Computed values

[RPBE on r2SCAN geometries] MoSi2 (molybdenum disilicide) in I4/mmm, Os on the Mo site (Os_Mo), rich limits from the elemental reference phases or the onset of spontaneous vacancy formation, neglecting secondary compound phases (remark: not checked against measurements; may not be converged with the cell's size): heat of solution of bulk osmium at the Mo-rich limit = 0.85 eV, heat of solution of bulk osmium at the Si-rich limit = -0.53 eV
[PBEsol on rescaled r2SCAN geometries] IrO2 (iridium dioxide) in P42/mnm, bound B–vacancy pair, with the vacancy on the Ir site,, B coordinated by 3 O, vacancy formation energy included, B from B2H6 releasing H2, removed Ir referenced to elemental Ir (remark: not checked against measurements): E_sol (no ZPE) = -1.44 eV, E_sol incl. r2SCAN ZPE = -1.72 eV
[r2SCAN on r2SCAN+rVV10 geometries] Si52N56H16 model of Si-rich a-SiN:H with 13% hydrogen content, one H2 molecule, lowest-energy site in one cell, centered 2.24 Å from the nearest atom of the pristine glass, shortest H–H contact 2.16 Å (remark: not checked against measurements; the glass is a bond-switching model): solution energy E_sol (gas-phase reference, negative = bound) = -0.01 eV
[r²SCAN] Ni3Si (trinickel silicide) in Pm-3m, Ta on the Si site (Ta_Si) (remark: not checked against measurements): defect formation energy of dissolved Ta, chemical potentials fixed by bulk Ta and bulk Si = 0.73 eV